Computed values

anatase TiO2 with 1 Lu for Ti and 1 F for O in 8 formula units, lowest arrangement found, stress-free, space group Cmm2 | r²SCAN+rVV10 (remark: not checked against measurements) | average bond length at the Ti sites 1.937 Å | effective coordination number (ECN) of titanium 5.8 | average bond length at the Lu sites 2.161 Å | effective coordination number (ECN) of lutetium 5.8
isolated neutral Ga–Ag atom pair, lowest-energy state found, with respect to the isolated atoms | scalar-relativistic ωB97M-V (remark: not checked against measurements) | potential energy of interaction with the atoms 1.3 Å apart 40.77 eV | potential energy of interaction with the atoms 1.4 Å apart 25.50 eV | potential energy of interaction with the atoms 1.5 Å apart 15.71 eV | potential energy of interaction with the atoms 1.6 Å apart 9.422 eV | potential energy of interaction with the atoms 1.8 Å apart 2.705 eV | potential energy of interaction with the atoms 2 Å apart -0.140 eV
amorphous SiO₂ with 4.1×10¹⁴ OH/cm², reaction O-H* + WF6 → O-WF5* + HF, supercell area 1.45 nm², p_gas = 10 Pa | transition-state theory on HSE06-D3(BJ)//r²SCAN+rVV10 (remark: r2SCAN+rVV10 missed its lab check on sticking probabilities; one patch of a glass that a learned potential made; the slab has a lower form) | activation energy for reaction out of the adsorbed state from the Arrhenius equation at 250 °C 0.63 eV | lg(k/s⁻¹) for the reaction starting from the adsorbed state, 250 °C 4.5 | log kb (base 10, backward reaction, s⁻¹) at 250 °C 11.9 | log10 γ (γ = reaction probability per collision) at 250 °C -6.2
TlCu4Se3 [P4/mmm], r2SCAN structure | PBEsol + Boltzmann transport with a constant mean free path (remark: not checked against measurements) | orbital contribution to the transverse MR ratio (3-axis avg., B·λ = 100 T·nm) 1.6 % | orbital contribution to the transverse MR ratio (3-axis avg., B·λ = 1000 T·nm) 61 % | orbital Δρ/ρ (B ∥ I, three-axis average, Bℓ = 100 T nm) 0.78 % | orbital Δρ/ρ (B ∥ I, three-axis average, Bℓ = 1000 T nm) 24 %
gaseous GaMe2I, name: iododimethylgallium | binary-encounter-Bethe (BEB) theory on Hartree-Fock orbitals with an ωB97M-V threshold (remark: not checked against measurements) | ionization rate constant Kiz for Maxwellian electrons at Te = 2 eV 6.3e-16 m³/s | ionization rate constant Kiz for Maxwellian electrons at Te = 3 eV 4.4e-15 m³/s | ionization rate constant Kiz for Maxwellian electrons at Te = 5 eV 2.5e-14 m³/s | ionization rate constant Kiz for Maxwellian electrons at Te = 10 eV 1.1e-13 m³/s
dissociative electron ionisation of isolated Al(SiH₃)₃ (products: Al(SiH₃)₂, SiH₃⁺, 2 e⁻) | B2GP-PLYP-D3(BJ)//ωB97X-D3(BJ) (remark: not checked against measurements) | thermochemical threshold at 0 K 10.83 eV
SrTiO₃/BaTiO₃ superlattice (perovskite structure, (111) orientation), 3 and 1 cation planes in turn, stress-free, space group Cm, pseudocubic axes a ≤ b ≤ c | PBEsol on r²SCAN+rVV10 geometries (remark: not checked against measurements) | average a-axis dynamical effective charge of strontium 2.57 e | average Sr Born charge Z* parallel to b 2.57 e | mean Sr Born charge Z* parallel to the c axis 2.58 e | average a-axis dynamical effective charge of barium 2.75 e | average Ba Born charge Z* parallel to b 2.75 e | mean Ba Born charge Z* parallel to the c axis 2.75 e
amorphous 1:3:2 indium-gallium-zinc oxide, Zn atom (neighbours O at 1.98, 2.07 and 2.14 Å; H at 1.86 Å; nearest metal Ga at 2.50 Å; 1.41 Å from the defect) at an O vacancy holding one H (charge -1; as H on metal; the missing O was bonded to 1 In, 1 Ga and 2 Zn; nearest metals Zn at 1.4 Å, Ga at 1.6 Å, Zn at 2.3 Å, In at 2.4 Å and Ga at 3.4 Å) | r²SCAN ΔSCF (remark: not checked against measurements; a learned potential made the glass; it may ionize in a larger cell; metals trap two of the electrons, and in HSE06 such forms are almost never as stable as charge +1; without the cell's charged background, about 0.2 eV higher per unit of positive charge) | Zn 2p core-level shift (CLS) from the mean Zn binding energy in the pristine film -0.33 eV
the reaction NH3* + Br* → NH2* + HBr* on Si-terminated hexagonal MoSi2(10-11) | RPBE//rev-vdW-DF2 (remark: the surface itself rearranges) | activation barrier from reactants adsorbed at infinite separation 1.39 eV
gaseous ReO2F3⁻, doublet, anion of: trifluorodioxorhenium | ωB97X-D3(BJ) | centre-to-ligand Re–O distance 1.703 Å | shortest central atom–ligand distance d(Re–F) 1.916 Å | longest Re–F distance from the central atom to a ligand 1.938 Å | smallest F–Re–F bond angle 85 degrees | largest F–Re–F bond angle 170 degrees | smallest angle between Re–F and Re–O bonds at the same Re atom 92 degrees
reaction Ni(tmeda)Cl2(g) + 2/3 Si3H8(g) → NiSi(s) + tmeda(g) + SiCl2(g) + 8/3 H2(g), tmeda: tetramethylethylenediamine | ωB97M(2) with measured sublimation enthalpies and rev-vdW-DF2's formation energy of the solid (remark: the same calculation in ωB97M-V missed its lab check) | ΔHr at 298 K -0.01 eV
surface obtained by adding 13.5 F atoms per nm² to pristine Si(100) with tilted dimers in p(2×2) order, one impact of a neutral 25 eV Ar atom, incident along the normal, aimed at a point 0.1 Å from the highest Si atom, on a line that passes 1.30 Å from F 0.8 Å above the top and 1.50 Å from F 0.6 Å above the top, slab at 0 K, at the moment of the greatest force on the projectile | r²SCAN molecular dynamics (remark: one trajectory, not a mean) | instantaneous force on the projectile 38.9 eV/Å | separation between the projectile and its nearest Si neighbour 1.56 Å | depth of the projectile relative to the highest host atom (positive below, negative above) -1.46 Å | projectile kinetic energy Ek 5.39 eV
gaseous WF4(NH2), name: amidotetrafluorotungsten | ωB97X-D3(BJ) | vibrational zero-point energy 0.968 eV | harmonic wavenumber of the lowest-frequency vibration 144 1/cm | highest harmonic frequency 3662 1/cm
amorphous ternary oxide containing indium and zinc in a mole ratio of 1 to 3, Zn atom (neighbours O at 1.96, 1.99 and 2.01 Å; H at 1.78 Å; nearest metal Zn at 2.80 Å; 1.78 Å from the defect) at an O vacancy holding one H (charge +1; as H on metal; the missing O was bonded to 1 In and 3 Zn; nearest metals In at 1.9 Å, Zn at 2.0 Å, Zn at 2.0 Å, Zn at 2.3 Å and Zn at 3.4 Å) | LAK ΔSCF on r²SCAN geometries (remark: not checked against measurements; a learned potential made the glass; includes a lasting rearrangement of the glass; without the cell's charged background, about 0.2 eV higher per unit of positive charge) | Zn 2p core-level shift (CLS) from the mean Zn binding energy in the pristine film 0.42 eV
a free-standing (100) film of 6 cation layers cut from polar orthorhombic (Pca21) ZrO2, polar axis c, with 2 × (O added as a peroxide) on each face per 26 Å² cell | PBEsol on r²SCAN+rVV10 geometries (remark: not checked against measurements) | surface energy (mean of both faces, relative to the crystal and free O2 at 0 K) 1.7 J m⁻² | relative energy ΔE taking the bulk m-phase (P21/c) and isolated O₂ at 0 K as zero 513.8 meV per cation | parent bulk phase energy with the monoclinic (P21/c) bulk set to zero 52.3 meV per cation | oxygen adsorption energy E_ads per adatom in the peroxo configuration, with respect to the clean film and O₂ (exothermic if negative) 0.215 eV | absolute vacuum-level difference between the two surfaces 0.00 eV
surface step RuH₂(PF₃)(ads) → RuH₂(ads) + PF₃(ads) on CsCl-structured RuSi(110) with mixed Ru/Si termination | r²SCAN+rVV10//rev-vdW-DF2 (remark: this method puts whole depositions too far uphill) | ΔEr (each adsorbed species calculated separately) 0.20 eV
GaN, Pd replacing Ga, M_tot = 3 μ_B at q = 0, M_tot = 2 μ_B at q = -1 | HSE (remark: such barriers missed their lab check, and real ones can be far lower) | Marcus barrier height for electron trapping at the defect with charge 0 0.27 eV | classical activation energy for hole capture at charge -1, from the CC diagram 1.52 eV | non-radiative hole-capture barrier by Marcus theory, starting from charge state -1 1.25 eV
amorphous HfO₂ with 6.7×10¹⁴ OH/cm², reaction O-H* + Hf(OtBu)4 → O-Hf(OtBu)3* + tBuOH (Hf(OtBu)4 = tetrakis(tert-butoxo)hafnium) at a full inhibitor layer of (dimethylamino)trimethylsilane (bound by SiMe3(NMe2) + H* → SiC3H9* + C2H7N; 2.5 per nm²), less one molecule per cell,, supercell area 1.19 nm², p_gas = 10 Pa | transition-state theory on r²SCAN+rVV10 (remark: not checked against measurements; crowded by its periodic images; one patch of a glass that a learned potential made; with estimated vibrations) | activation energy for reaction out of the adsorbed state from the Arrhenius equation at 250 °C 1.44 eV | log10(ν / s⁻¹) of the reaction out of the adsorbed state at 250 °C 10.0 | lg(k/s⁻¹) for the reaction starting from the adsorbed state, 250 °C -3.9
amorphous In-Ga-Zn oxide (In:Ga:Zn = 2:3:1), Ga atom (bonded to 4 O; 3.73 Å from the defect) at interstitial H (charge -1; as a hydroxyl; nearest metals Ga at 2.4 Å, In at 2.6 Å, Ga at 2.6 Å, In at 3.0 Å and Zn at 3.1 Å) | HSE06 on r²SCAN geometries (remark: such values missed their lab check; a learned potential made the glass; metals trap two of the electrons, and in HSE06 such forms are almost never as stable as charge +1) | quadrupole interaction constant C_Q of the ⁷¹Ga nucleus -15.6 MHz
a-InGaZnO₄, 13 O atoms (those within 4 Å of the defect) at an O vacancy (charge +2; the missing O was bonded to 2 Ga and 1 Zn; nearest metals Ga at 2.3 Å, Zn at 2.6 Å, Ga at 3.0 Å, Ga at 3.4 Å and Zn at 3.4 Å) | r²SCAN (remark: not checked against measurements; a learned potential made the glass; without the cell's charged background, about 0.2 eV higher per unit of positive charge) | average defect-induced change in the initial-state O 1s binding energy of the same atoms 0.01 eV
isolated neutral Ge–In atom pair, energies in the center-of-mass system, collision at zero impact parameter, lowest state found | scalar-relativistic ωB97M-V (remark: not checked against measurements; the basis may hold a barely bound electron too tightly) | internuclear separation at closest approach for E = 3000 eV 0.4607 Å
C interstitial at the asymmetric Σ27 (1 4̄ 1)/(1̄1 4̄ 5) grain boundary in bcc Mo (θ = 35.4°), rank 50 among 67 sites, lowest MLIP energy first, solute density 0.79 nm⁻² | PBEsol + Landauer transport (remark: the same calculation in r2SCAN missed its lab check on pure metals' clean boundaries) | additional specific resistance due to the solute 0.051 fΩ m² | AR 0.959 fΩ m² | mean electron reflectance with the (1 4̄ 1) grain as the incident side 55.0 % | mean electron reflectance with the (1̄1 4̄ 5) grain as the incident side 54.4 % | areal Landauer conductance 0.5704 ×10¹⁵ S/m²
reactant complex of the gas-phase reaction HfCp2Cl2 + HOSiH2OSiH2OH → Hf(OSiH2OSiH2OH)CpCl2 + CpH, singlet; second reactant: a molecular model of a pair of neighbouring silanols; surface modeled: silica | ωB97X-D3(BJ) | r(H–C) for the bond made in the reaction 3.19 Å | bond order (Mayer) of the H–C bond formed on going from reactants to products 0.00
wurtzite Al₀.₈₃Sc₀.₁₇N doped with 4.17% Gd on the cation sites, σ = 0, single SQS configuration, Al₃₈Sc₈Gd₂N₄₈ | HSE (remark: not checked against measurements) | unit-cell dimension a 3.211 Å | c 5.038 Å